## Zr$_2$PbO$_3$ (space group P$\bar{6}$m2)
DFT-PBEsol results
cell length a: 3.131 Å
lattice parameter c: 10.11 Å
density: 8.467 g cm⁻³
mean nearest-neighbor separation: 2.324 Å
min. Pb–1NN distance: 3.008 Å
distance from lead to the furthest atom in its first coordination sphere: 3.131 Å

## RhIr$_2$NbO$_8$ (space group Imm2)
WC results
remark: doubtful: it includes the strain energy of another functional's geometry
E$_f$: -1.34 eV per atom

## W$_3$MoSi$_8$ (space group C2/m), (001) in-plane biaxial strain of +3%
DFT (LDA) results
DOS within ~0.4 eV of E$_F$: 0.141 states/eV per atom

## GeCSi$_6$ (space group Pm), (001) in-plane biaxial strain of -1.5%
SevenNet-l3i5 (machine-learned potential) results
strain energy per atom: 3.243 meV per atom
average in-plane stress (σ$_{xx}$ + σ$_{yy}$)/2 (tensile > 0): -1.910 GPa